Within r2SCAN ΔSCF on r2SCAN+rVV10 geometries, a surface Hf atom (bonded to 4 O, 2 F and H; 1.1 Å below the adsorbate-free surface's top heavy atom) beside intact adsorbed GeH4 on (001) facet of monoclinic-phase HfO₂, fluorinated to 7.6 bridging F per nm² (adsorbed at an areal density of 0.95/nm²) (remark: its lab check passed, but had no case like this; one of several forms of this termination; the surface is metastable, as it has a lower form; its calibration, in a metal, may not carry over; less sure for a transition metal in a compound) is found to have a Hf 4f7/2 binding energy (referenced to the vacuum level of the adsorbate-free surface, calibrated to one measured line) of 22.69 eV.